the reaction Ni(tmeda)Cl2* → Ni(tmeda)Cl* + Cl* on Al/Ni-terminated NiAl(110) precovered with 21.9 Ni per nm², 1.64 nm² cell, tmeda: tetramethylethylenediamine | harmonic transition-state theory on RPBE//rev-vdW-DF2 (remark: may include the slab's own magnetism; may be too fast, as any rise to the separated fragments isn't counted; may be bound too weakly, as this method favours another spin; further bonds break past the saddle) | log10 of the reaction probability per collision from the gas (300 °C) 0.0
surface step Al(CH3)3(ads) → Al(CH3)2(ads) + CH3(ads) on Al/Co-terminated CoAl(110) with a preadsorbed Cl coverage of 6.6 nm⁻², surface cell area 0.91 nm² | harmonic transition-state theory on rev-vdW-DF2 (remark: this method missed its lab check on clean surfaces' barriers; the saddle has no imaginary mode on a rigid slab; the layer rearranges into a higher form than its reference, and a lower one may exist; any barrier to entering the layer is left out; DFT didn't follow the whole path) | log10 of the reaction probability per collision from the gas (300 °C, if the layer doesn't block it) -4.9
HCOOH(ads) → COOH(ads) + H(ads) on Mo(321) at a CH2CHCH2 precoverage of 2.7 nm⁻², surface cell area 1.11 nm² | harmonic transition-state theory on RPBE//rev-vdW-DF2 (remark: the barrier may be too high, as the path starts above the reactants' lowest state; any barrier to entering the layer is left out) | log10 of the reaction probability per collision from the gas (300 °C, if the layer doesn't block it) -4.5
the reaction Ru(C6H6)(tmm)* → Ru(cyclo[CCHCHCHCHCH])(tmm)* + H* on Ru(0001) precovered with 10.1 O per nm², 1.59 nm² cell, tmm: trimethylenemethane | harmonic transition-state theory on rev-vdW-DF2 (remark: this method missed its lab check on clean surfaces' barriers; any barrier to entering the layer is left out; may be too fast, as any rise to the separated fragments isn't counted) | log10 of the reaction probability per collision from the gas (300 °C, if the layer doesn't block it) -2.7
reaction Ru(chd)(CO)3* → Ru(chd)(CO)2* + CO* on Al-terminated RuAl(100) precovered with 22.3 Ru per nm², 1.61 nm² cell, chd: 1,3-cyclohexadiene | harmonic transition-state theory on RPBE//rev-vdW-DF2 (remark: the barrier may be too high, as the path starts above the reactants' lowest state; the search may have missed a lower arrangement of the layer; may be too fast, as any rise to the separated fragments isn't counted) | log10 of the reaction probability per collision from the gas (300 °C) 0.0
reaction Pt(CH2CHCH2)2* → Pt(CH2CHCH2)* + CH2CHCH2* on Si-terminated PtSi(011) (axes b < a < c) precovered with 3.8 CH2CHCH2 per nm², surface cell area 1.58 nm² | harmonic transition-state theory on r2SCAN+rVV10//rev-vdW-DF2 (remark: the same calculation in rev-vdW-DF2 missed its lab check on clean surfaces' barriers; the layer rearranges into a higher form than its reference, and a lower one may exist; any barrier to entering the layer is left out; no saddle, and the path may rise further; may be too fast, as any rise to the separated fragments isn't counted) | log10 of the reaction probability per collision from the gas (300 °C, if the layer doesn't block it) 0.0
IrH(PF3)4(ads) → Ir(PF3)4(ads) + H(ads) on Ir(111) at a NH precoverage of 5.6 nm⁻², surface cell area 1.61 nm² | harmonic transition-state theory on RPBE//rev-vdW-DF2 (remark: the layer has a lower arrangement that the search missed; the search may have missed a lower arrangement of the layer; may be too fast, as any rise to the separated fragments isn't counted) | log10 of the reaction probability per collision from the gas (300 °C, if the layer doesn't block it) -14.9
reaction Cu(dmap)2* → Cu(dmap)* + dmap* on Al-terminated θ-CuAl2(001) precovered with 10.9 O per nm², 1.83 nm² cell, dmap: 1-dimethylamino-2-propoxide | harmonic transition-state theory on optB88-vdW//rev-vdW-DF2 (remark: the same calculation in rev-vdW-DF2 missed its lab check on clean surfaces' barriers; the layer has a lower arrangement that the search missed; the surface itself rearranges; the layer rearranges into a higher form than its reference, and a lower one may exist) | log10 of the reaction probability per collision from the gas (300 °C, if the layer doesn't block it) 0.0
reaction NiCp(NO)* → Ni(NO)* + (Cp)* on Ni-terminated δ-Ni2Si(100) (axes b < a < c) precovered with 3.8 Cl per nm², surface cell area 1.05 nm² | harmonic transition-state theory on rev-vdW-DF2 (remark: this method missed its lab check on clean surfaces' barriers; the barrier may be too high, as the path starts above the reactants' lowest state; the layer rearranges into a higher form than its reference, and a lower one may exist; may be too fast, as any rise to the separated fragments isn't counted) | log10 of the reaction probability per collision from the gas (300 °C, if the layer doesn't block it) 0.0
reaction AlH3(N(CH3)3)* → AlH3* + N(CH3)3* on Al/Sc-terminated Al3Sc(111) precovered with 3.4 N(CH3)2 per nm², surface cell area 1.16 nm² | harmonic transition-state theory on rev-vdW-DF2 (remark: this method missed its lab check on clean surfaces' barriers; the layer rearranges into a higher form than its reference, and a lower one may exist; only an estimate, as no saddle converged; may be too fast, as any rise to the separated fragments isn't counted) | log10 of the reaction probability per collision from the gas (300 °C, if the layer doesn't block it) -3.5
reaction Co(tmeda)Cl2* → Co(CH3N(CH3)CH2CHN(CH3)CH3)Cl2* + H* on Si-terminated CoSi2(111) precovered with 5.4 CH3 per nm², 1.49 nm² cell, tmeda: tetramethylethylenediamine | harmonic transition-state theory on RPBE//rev-vdW-DF2 (remark: the surface itself rearranges; any barrier to entering the layer is left out; only an estimate, as no saddle converged; may be too fast, as any rise to the separated fragments isn't counted) | log10 of the reaction probability per collision from the gas (300 °C, if the layer doesn't block it) -21.0
Al(C2H5)3* → Al(C2H5)2* + C2H5* on the (110) face of IrAl, Al/Ir-terminated, with 2.9 PF3 nm⁻² preadsorbed, surface cell area 1.02 nm² | harmonic transition-state theory on optB88-vdW//rev-vdW-DF2 (remark: the same calculation in rev-vdW-DF2 missed its lab check on clean surfaces' barriers; the barrier may be far too high, as the path may not begin at the reactant's lowest pose; the saddle has no imaginary mode on a rigid slab; may be too fast, as any rise to the separated fragments isn't counted) | log10 of the reaction probability per collision from the gas (300 °C, if the layer doesn't block it) -0.1
reaction H2* → 2 H* on Al-terminated γ-TiAl(110) precovered with 7.3 I per nm², surface cell area 1.37 nm² | harmonic transition-state theory on r2SCAN+rVV10//rev-vdW-DF2 (remark: the same calculation in rev-vdW-DF2 missed its lab check on clean surfaces' barriers; the surface itself rearranges; counts from the reactant's rearranged layer; the search may have missed a lower arrangement of the layer; may include a further rebuilding of the surface; the saddle is mainly another motion than the bond's breaking; the slab's lower magnetic state isn't used) | log10 of the reaction probability per collision from the gas (300 °C, if the layer doesn't block it) -8.4
TaI5* → TaI4* + I* on Al-terminated Al3Ta(110) with 5.7 I nm⁻² preadsorbed, surface cell area 1.4 nm² | harmonic transition-state theory on rev-vdW-DF2 (remark: this method missed its lab check on clean surfaces' barriers; the layer rearranges into a higher form than its reference, and a lower one may exist; any barrier to entering the layer is left out; no saddle was found on the path; may be too fast, as any rise to the separated fragments isn't counted) | log10 of the reaction probability per collision from the gas (300 °C, if the layer doesn't block it) -3.7
splitting of surface-bound SiH2I2 into adsorbed SiH2I and one iodine adatom on the silicon-terminated (112) face of tetragonal MoSi2 precovered with 14.5 fluorine atoms per square nanometer, surface cell area 1.24 nm² | harmonic transition-state theory on RPBE//rev-vdW-DF2 (remark: the layer has a lower arrangement that the search missed; the surface itself rearranges; the layer rearranges into a higher form than its reference, and a lower one may exist; may include a further rebuilding of the surface; only an estimate, as no saddle converged) | log10 of the reaction probability per collision from the gas (300 °C, if the layer doesn't block it) -56.4
breakdown of RhCl(CO)2* into RhCl(CO)* and CO* on an Rh(111) surface carrying a preadsorbed Zn layer of 15.9 atoms per nm², surface cell area 1.01 nm² | harmonic transition-state theory on optB88-vdW//rev-vdW-DF2 (remark: the same calculation in rev-vdW-DF2 missed its lab check on clean surfaces' barriers; may be too fast, as any rise to the separated fragments isn't counted) | log10 of the reaction probability per collision from the gas (300 °C) 0.0
reaction Ni(CH2CHCH2)(Cp)* → Ni(CH2CHCH)(Cp)* + H* on Si-terminated NiSi2(111) precovered with 5.2 I per nm², surface cell area 1.15 nm² | harmonic transition-state theory on RPBE//rev-vdW-DF2 (remark: the barrier may be too high, as the path starts above the reactants' lowest state; the barrier may be too low, as DFT didn't follow the whole path; any barrier to entering the layer is left out; may be too fast, as any rise to the separated fragments isn't counted) | log10 of the reaction probability per collision from the gas (300 °C, if the layer doesn't block it) -21.9
reaction Co(iPr-dad)2* → Co(iPr-dad)* + iPr-dad* on Co/Si-terminated CoSi(100) precovered with 0.6 iPr-dad per nm², 1.56 nm² cell, iPr-dad: 1,4-diisopropyl-1,4-diazabutadiene | harmonic transition-state theory on rev-vdW-DF2 (remark: this method missed its lab check on clean surfaces' barriers; close to its periodic image, so may depend on the cell's size; a lower path may have been missed; any barrier to entering the layer is left out; only an estimate, as no saddle converged; may be too fast, as any rise to the separated fragments isn't counted) | log10 of the reaction probability per collision from the gas (300 °C, if the layer doesn't block it) -9.6
Ti(CH3)Cl3(a) → Ti(CH3)Cl2(a) + Cl(a) on Si-terminated C54-TiSi2(111) with 8.8 atoms/nm² of predeposited Si, surface cell area 1.36 nm² | harmonic transition-state theory on RPBE//rev-vdW-DF2 (remark: may be too fast, as any rise to the separated fragments isn't counted) | log10 of the reaction probability per collision from the gas (300 °C) -12.9
IrCl3* scission to IrCl2* + Cl* on Si-terminated IrSi (011) (axis convention b < a < c) precovered by 12.7 H nm⁻², surface cell area 1.57 nm² | harmonic transition-state theory on optB88-vdW//rev-vdW-DF2 (remark: the same calculation in rev-vdW-DF2 missed its lab check on clean surfaces' barriers; the barrier may be too high, as the path starts above the reactants' lowest state; no saddle, and the path may rise further; may be too fast, as any rise to the separated fragments isn't counted) | log10 of the reaction probability per collision from the gas (300 °C, if the layer doesn't block it) 0.0
reaction NiCp(NO)* → Ni(NO)* + (Cp)* on Ni/Si-terminated NiSi(111) precovered with 5.2 Cl per nm², surface cell area 1.16 nm² | harmonic transition-state theory on rev-vdW-DF2 (remark: this method missed its lab check on clean surfaces' barriers; the saddle has no imaginary mode on a rigid slab; the surface itself rearranges; the layer rearranges into a higher form than its reference, and a lower one may exist; the search may have missed a lower arrangement of the layer; a lower path may have been missed; DFT didn't follow the whole path; may be too fast, as any rise to the separated fragments isn't counted) | log10 of the reaction probability per collision from the gas (300 °C, if the layer doesn't block it) -8.2
the reaction SiH3N(CH3)2* → SiH2N(CH3)2* + H* on Si-terminated TaSi2(10-12) precovered with 17.7 Ta per nm², 1.53 nm² cell | harmonic transition-state theory on RPBE//rev-vdW-DF2 (remark: the layer has a lower arrangement that the search missed; may be too fast, as any rise to the separated fragments isn't counted) | log10 of the reaction probability per collision from the gas (300 °C) 0.0
Si2Cl6* dissociation to 2 SiCl3* on NbSi2(10-12) (Si-terminated) with a preadsorbed CH3 coverage of 6.5 nm⁻², surface cell area 1.53 nm² | harmonic transition-state theory on rev-vdW-DF2 (remark: this method missed its lab check on clean surfaces' barriers; the surface itself rearranges; the layer rearranges into a higher form than its reference, and a lower one may exist; may include a further rebuilding of the surface; any barrier to entering the layer is left out; may be too fast, as any rise to the separated fragments isn't counted; further bonds break past the saddle) | log10 of the reaction probability per collision from the gas (300 °C, if the layer doesn't block it) -16.1
splitting of surface-bound SiHCl3 into adsorbed SiHCl2 and one chlorine adatom on the silicon-terminated (112) face of tetragonal WSi2 precovered with 6.4 bromine atoms per square nanometer, surface cell area 1.24 nm² | harmonic transition-state theory on r2SCAN+rVV10//rev-vdW-DF2 (remark: the same calculation in rev-vdW-DF2 missed its lab check on clean surfaces' barriers; the layer has a lower arrangement that the search missed; the barrier may be too high, as the path starts above the reactants' lowest state; the surface itself rearranges; the layer rearranges into a higher form than its reference, and a lower one may exist) | log10 of the reaction probability per collision from the gas (300 °C, if the layer doesn't block it) -20.4